| compound | symmetry | case | method | remark | energy relative to the parallel start [meV per Co atom] |
|---|---|---|---|---|---|
| cobalt oxyfluoride | P41212 | uudd state | LDA | doubtful | 20.61 |
| Co-Ag-Cu compound CoAg3Cu2 | C2/m | 120° magnetic spiral | LDA | doubtful | 83.80 |
| Ir3Co | C2/m | spins 120° spiral | vdW-DF2 | doubtful | 30.96 |
| Ir5Co | C2/m | spins 120° spiral | PBEsol | doubtful | 27.08 |
| Ti2Ir2CoCuAl2 | P-4m2 | ++− spin pattern | HISS | doubtful | 31.57 |
| Rh5Co | P2/m | spins up-up-down | r2SCAN | doubtful | 78.68 |
| Co-Pd compound CoPd2 | Immm | AFM ↑↓↑↓ | PBEsol | doubtful | 112.9 |
| Y-Co-Ni compound YCo3Ni2 | P6/mmm | ++− spin pattern | PBEsol | doubtful | 87.35 |
| Ir-Co-Pt compound Ir2CoPt | P4mm | uudd state | rVV10 | doubtful | 48.99 |
| PdF2-type cobalt(II) fluoride | - | noncoplanar tetrahedral spin state | PBEsol | doubtful | 42.24 |
| Nb-Rh-Co compound NbRhCo4 | F-43m | uudd state | PBEsol | doubtful | 73.13 |
| Rh2CoBi | I4/mmm | spins 120° spiral | HSE06 | doubtful | 85.29 |
| Zr-Co-Cu compound ZrCo4Cu | F-43m | noncoplanar tetrahedral spin state | HSE06 | doubtful | 346.0 |
| H2CoO2 | - | isolated sheet, ++− spin pattern | PBEsol | doubtful | 59.78 |
| ordered Hf0.25Zr0.75CoPtIn | P-43m | uudd state | HSE06 | doubtful | 0.584 |
| L10 CoPt | P4/mmm | spins 120° spiral | PBEsol | doubtful | 199.6 |
| Co-Pt compound Co2Pt | Cmcm | AFM ↑↓↑↓ | r2SCAN | doubtful | 390.1 |
| Na2CoF2Cl2 | C2/m | spins up-down-up-down | HSE06 | doubtful | -0.275 |
| Co-Cu compound CoCu3 | Cmcm | AFM ↑↓↑↓ | HISS | doubtful: the result may owe much to the strain of another method's geometry | -7.183 |
| Ca-Co-Cd compound Ca2Co3Cd | R-3m | ++− spin pattern | r2SCAN | doubtful | 224.3 |